Computed values

In experiments on bulk Ni2 Sn1 Zr1 (Heusler, Fm-3m), the band gap is 0 eV (a metal, no gap). Within r2SCAN+rVV10, the Ni2 Sn1 Zr1 (11-20) surface [P6_3/mmc] (10.6 Å film) is found to have a theoretical band gap of 0.00 eV. Within HSEsol, I6 Pd1 Rb2 [Fm-3m] is found to have a theoretical band gap of 0.50 eV. Within HSE06 hybrid DFT, Ta2Nb2Ru [I4/mmm] is found to have a theoretical band gap of 0.00 eV. the Ca1 Mg3 Zn1 (010) surface [P2_1/m] (6.4 Å film) was studied in GGA-PBEsol, where its theoretical band gap equals 0.00 eV.